Crystal & Symmetry & Theory & Result \\
\hline
AsSe & P-3m1 & r²SCAN+rVV10 & nearest neighbours (As–As) 2.53 Å; nearest neighbours (As–Se) 2.61 Å \\
CsSr2UO5 & Immm & r²SCAN+U & net magnetic moment 0.0 μB per atom \\
K4As2O5 & Cm & r²SCAN shifted to the HSE06 gap & onset of direct absorption at 1 per μm 4.78 eV; calculated onset above band gap 0.12 eV; onset of direct absorption at 10 per μm 4.88 eV; direct absorption at 589 nm 0.00 per μm; efficiency of an ideal solar cell 0.5 μm thick by direct absorption 0.0 % \\
Sr4InO5 & I4, tetragonal & r²SCAN & nearest neighbours (In–O) 2.14 Å; nearest neighbours (Sr–O) 2.53 Å \\
RbMg2In2Cl7 & C2/m, monoclinic & r²SCAN+rVV10 & nearest neighbours (Mg–Cl) 2.45 Å; nearest neighbours (In–Cl) 3.02 Å; nearest neighbours (Rb–Cl) 3.48 Å \\
NiPd2Bi4 & C2/m & r²SCAN & absorption of a small sphere in water (400 to 700 nm) 14 μm²/μm³; absorption of a small sphere in water (700 to 1350 nm) 3.1 μm²/μm³ \\
AuCl (gold(I) chloride) & I41/amd, tetragonal & r²SCAN+rVV10 & bulk modulus 24 GPa \\
NiCo2O4 (nickel cobaltite) & Imma, orthorhombic & HSE & sizes of the largest moments within atomic spheres (Co) 2.46 μB; sizes of the largest moments within atomic spheres (Ni) 0.99 μB; sizes of the largest moments within atomic spheres (O) 0.13 μB \\